Calculated properties

| formula | space group | theory | remark | enthalpy of formation [eV/atom] |
|---|---|---|---|---|
| Ti4Ru3Al | Pmmm | HSE06 | doubtful: it includes the strain energy of another functional's geometry | -0.81 |